a 4-layer MoSe2 slab with stacking order AbA-CaC-AbA-BcB (site order: bottom to top, uppercase = anion) was studied in DFT (LDA) (remark: not checked against measurements), where its vertical distance between the adjacent surface atomic planes of layers 1 and 2, counted from the bottom equals 3.042 Å, its vertical distance between the adjacent surface atomic planes of layers 2 and 3, counted from the bottom equals 3.046 Å and its vertical distance between the adjacent surface atomic planes of layers 3 and 4, counted from the bottom equals 3.040 Å.
Within DFT (LDA), a 5-layer stack of BN in Ab Ba Ac Ca Ac stacking (site order: bottom to top, uppercase = anion) (remark: not checked against measurements) is found to have a vertical distance between the adjacent surface atomic planes of layers 1 and 2, counted from the bottom of 3.247 Å, a vertical distance between the adjacent surface atomic planes of layers 2 and 3, counted from the bottom of 3.228 Å, a vertical distance between the adjacent surface atomic planes of layers 3 and 4, counted from the bottom of 3.253 Å and a vertical distance between the adjacent surface atomic planes of layers 4 and 5, counted from the bottom of 3.246 Å.
a 5-layer stack of InSe in AbbA BccB CaaC AbbA BccB stacking (site order: bottom to top, uppercase = anion) was studied in r2SCAN+rVV10, where its vertical distance between the adjacent surface atomic planes of layers 1 and 2, counted from the bottom equals 3.119 Å, its vertical distance between the adjacent surface atomic planes of layers 2 and 3, counted from the bottom equals 3.110 Å, its vertical distance between the adjacent surface atomic planes of layers 3 and 4, counted from the bottom equals 3.110 Å and its vertical distance between the adjacent surface atomic planes of layers 4 and 5, counted from the bottom equals 3.121 Å.
Within rev-vdW-DF2, a 5-layer stack of WS2 in AbA BcB CaC AcA CbC stacking (site order: bottom to top, uppercase = anion) (remark: not checked against measurements) is found to have a vertical distance between the adjacent surface atomic planes of layers 1 and 2, counted from the bottom of 3.051 Å, a vertical distance between the adjacent surface atomic planes of layers 2 and 3, counted from the bottom of 3.050 Å, a vertical distance between the adjacent surface atomic planes of layers 3 and 4, counted from the bottom of 3.055 Å and a vertical distance between the adjacent surface atomic planes of layers 4 and 5, counted from the bottom of 3.051 Å.
few-layer MoS2 (5 layers, AbA BcB AbA CaC AbA stacking order) (site order: bottom to top, uppercase = anion) was studied in rev-vdW-DF2 (remark: not checked against measurements), where its vertical distance between the adjacent surface atomic planes of layers 1 and 2, counted from the bottom equals 3.018 Å, its vertical distance between the adjacent surface atomic planes of layers 2 and 3, counted from the bottom equals 3.017 Å, its vertical distance between the adjacent surface atomic planes of layers 3 and 4, counted from the bottom equals 3.018 Å and its vertical distance between the adjacent surface atomic planes of layers 4 and 5, counted from the bottom equals 3.020 Å.
a 4-layer stack of H-MoTe2 in AbA CaC AbA BaB stacking (site order: bottom to top, uppercase = anion) was studied in rev-vdW-DF2 (remark: not checked against measurements), where its vertical distance between the adjacent surface atomic planes of layers 1 and 2, counted from the bottom equals 3.445 Å, its vertical distance between the adjacent surface atomic planes of layers 2 and 3, counted from the bottom equals 3.447 Å and its vertical distance between the adjacent surface atomic planes of layers 3 and 4, counted from the bottom equals 3.402 Å.
Within r2SCAN+rVV10, a 3-layer stack of WSi2N4 in AbBcBbA BaAcAaB AbBcBbA stacking (sites lettered from the bottom, anions in capitals) is found to have a vertical distance between the adjacent surface atomic planes of layers 1 and 2, counted from the bottom of 2.897 Å and a vertical distance between the adjacent surface atomic planes of layers 2 and 3, counted from the bottom of 2.897 Å.
Within rev-vdW-DF2, a vertical heterostructure of bottom MoS2 (AbA), middle WS2 (BcB) and top MoS2 (CbC) monolayers (atomic planes listed from the bottom, A/B/C for anions, layers strained to share one in-plane unit cell) (remark: not checked against measurements) is found to have a vertical distance between the adjacent surface atomic planes of layers 1 and 2, counted from the bottom of 3.038 Å and a vertical distance between the adjacent surface atomic planes of layers 2 and 3, counted from the bottom of 3.051 Å.
Within rev-vdW-DF2, the AbA CaC AcA configuration of a MoSe2/WSe2/MoSe2 heterostack (bottom → top) (atomic planes listed from the bottom, A/B/C for anions, layers strained to share one in-plane unit cell) (remark: not checked against measurements) is found to have a vertical distance between the adjacent surface atomic planes of layers 1 and 2, counted from the bottom of 3.168 Å and a vertical distance between the adjacent surface atomic planes of layers 2 and 3, counted from the bottom of 3.170 Å.
a 5-layer stack of WSe2 in AbA BcB CaC BcB CaC stacking (sites lettered from the bottom, anions in capitals) was studied in DFT (LDA) (remark: not checked against measurements), where its vertical distance between the adjacent surface atomic planes of layers 1 and 2, counted from the bottom equals 3.078 Å, its vertical distance between the adjacent surface atomic planes of layers 2 and 3, counted from the bottom equals 3.085 Å, its vertical distance between the adjacent surface atomic planes of layers 3 and 4, counted from the bottom equals 3.088 Å and its vertical distance between the adjacent surface atomic planes of layers 4 and 5, counted from the bottom equals 3.081 Å.
a stack of α-In2Se3 (fourfold side down), α-In2Se3 (fourfold side up) and α-In2Se3 (fourfold side down) (bottom to top) in AbBcA BcAaB AbBcA stacking (site order: bottom to top, uppercase = anion) was studied in optB86b-vdW (remark: not checked against measurements), where its vertical distance between the adjacent surface atomic planes of layers 1 and 2, counted from the bottom equals 2.851 Å and its vertical distance between the adjacent surface atomic planes of layers 2 and 3, counted from the bottom equals 3.086 Å.